DFT results

Formula; Space group; Method; Result; experiment
LuYH4; P4/mmm; r2SCAN meta-GGA; enthalpy of formation -0.78 eV per atom; -
Cr4Ge3F24; R-3; r2SCAN+U+rVV10; total magnetic moment per atom 0.19 Bohr magnetons per atom; -
NaTlSe2; I-42d; DFT (PBE); enthalpy of formation -0.56 eV per atom; -
CuI; P3m1; HSE06+D3; enthalpy of formation -0.26 eV per atom; CuI (F-43m): formation enthalpy -67.9 kJ/mol, or -0.352 eV/atom (298.15 K)
Sc3Ti2C5; R-3m; r2SCAN meta-GGA; atomic volume 11.8 Å³ per atom; -
Bi2AuO2I3; Cmme; HSE06 hybrid DFT; calculated smallest valence-to-conduction band separation at the same k-point 0.57 eV; -
post-perovskite Fe2O3; -; spin-polarised G₀W₀@HSE06; separation between the conduction band edge and the lowest unoccupied d level in G₀W₀ starting from HSE06 0.00 eV; -
AgBiTe2; P2_12_12_1; GLLB-SC; calculated GLLB-SC direct–fundamental gap difference 0.00 eV; -